First-principles data

With GGA-PBEsol, we obtain for a neutral Se vacancy (next to 3 Cd and 1 Zn) in Cd3Zn3Se2Te4 (P3m1) (36-atom cell, from the pure elements) an energy of formation of 2.83 eV.

Calculations on a 2D slab of S8SiSn3 (C2/m, #12) (1-layer) with HSE06@PBE yield a calculated direct gap E_g,dir of 2.051 eV.

With GGA-PBE, we obtain for a neutral O vacancy in BaScO2I (Cmcm) (30-atom cell) a calculated maximum bandgap in the neighbourhood of the Fermi energy of 2.571 eV and a calculated energy separation between the highest filled and lowest empty states of 0.285 eV.

With PBE0, we obtain for Si substituting for N in wurtzite AlN (P63mc, #186) (1/18 substitution) a calculated maximum bandgap in the neighbourhood of the Fermi energy of 2.207 eV, a calculated energy separation between the highest filled and lowest empty states of 0.000 eV, a total spin magnetic moment of the cell of 1 Bohr magnetons and a largest local magnetic moment (spin contribution) of 0.231 Bohr magnetons. Experiment gives undoped AlN (wurtzite, P63mc) a band gap of 6.2 eV (300 K, direct).

Calculations on Au substituting for Ni in RhPtNiAl3 (C2) (1 in 4) with GGA-PBEsol yield a density of states within about 0.4 eV of the Fermi energy of 0.411 states/eV per atom.

With rev-vdW-DF2, we obtain for the (11-20) facet of C5Ge (P3m1, #156) (8.3 Å thin film) (remark: doubtful: it includes the strain energy of another functional's geometry) a surface energy σ of 0.80 J/m².

With GGA-PBEsol, we obtain for Ca2GeO10SiSn2 (C2, #5) a ΔE_f of -2.40 eV/atom.

With GGA-PBEsol, we obtain for a neutral N self-interstitial in N2TiZr (R-3m, #166) (28-atom supercell, elemental reference states) an energy of formation of 3.67 eV.